Ta2Co3Cu3 (010) in Cm, 3.6 Å thick film | hybrid DFT (HSE06) | density of states within about 0.2 eV of the Fermi level 0.165 states/eV per atom | spin polarisation near the Fermi level -36.57 % | largest spin moment on one atom 1.886 μB
Sr3Mg2 (101) in P4/mmm, 12.3 Å thick film | AM05 (remark: doubtful) | density of states within about 0.2 eV of the Fermi level 0.862 states/eV per atom
Hf4RhPd in Cmmm | DFT (LDA) | density of states within about 0.2 eV of the Fermi level 0.639 states/eV per atom
Sc2Ta3C4 in C2/m | DFT-PBEsol | density of states within about 0.2 eV of the Fermi level 0.315 states/eV per atom | shear modulus (Hill average) 148.9 GPa | Young's modulus (Hill average) 363.5 GPa | Poisson's ratio (Hill average) 0.220 | longitudinal speed of sound in a polycrystal 6.436 km/s | transverse speed of sound in a polycrystal 3.854 km/s
YRh3P (100) in I4mm, 7.9 Å thick film | SG4 | density of states within about 0.2 eV of the Fermi level 0.586 states/eV per atom
MgLaPd2Ge2, (10-10) film, about 8 Å thick (on the ordered crystal's own axes), with Pt for the outermost Pd | HISS+SOC | density of states within about 0.2 eV of the Fermi level 0.328 states/eV per atom
V4Fe5Al in P4/mmm, (110) surface, 8.0 Å film | DFT (r2SCAN) (remark: doubtful) | density of states within about 0.2 eV of the Fermi level 0.865 states/eV per atom | spin polarisation near the Fermi level -15.72 % | largest spin moment on one atom 2.644 μB
Y2ZrIr3 in P63/mmc, (10-10) surface, 14.6 Å film | DFT (LDA) | density of states within about 0.2 eV of the Fermi level 0.612 states/eV per atom
Nb5Ge in Cmmm, (010) surface, 20.3 Å film | vdW-DF | density of states within about 0.2 eV of the Fermi level 1.011 states/eV per atom
Ir7Rh3 (010) in C2/m, 5.7 Å thick film | HSE03 | density of states within about 0.2 eV of the Fermi level 1.069 states/eV per atom
Ba2AuO4 in I4/mmm, (001) surface, 12.9 Å film | DFT (r2SCAN) | density of states within about 0.2 eV of the Fermi level 0.083 states/eV per atom
Mg3WRh4 (100) in I4/mmm, 10.9 Å thick film | WC | density of states within about 0.2 eV of the Fermi level 0.481 states/eV per atom
inverse Heusler Fe2CoGe (110), 8.0 Å thick film | DFT-PBEsol | density of states within about 0.2 eV of the Fermi level 0.867 states/eV per atom | spin polarisation near the Fermi level -32.62 % | largest spin moment on one atom 2.753 μB
HfZrNbS6 in P312 | vdW-DF3-opt2 | density of states within about 0.2 eV of the Fermi level 0.486 states/eV per atom
Y2Mo2Ge2C, thin (100)-oriented layer, ~9 Å thick, indexed on the ordered crystal's axes | DFT (r2SCAN) | density of states within about 0.2 eV of the Fermi level 0.495 states/eV per atom
ScRhCoIn in F-43m | hybrid DFT (HSE06) | density of states within about 0.2 eV of the Fermi level 0.142 states/eV per atom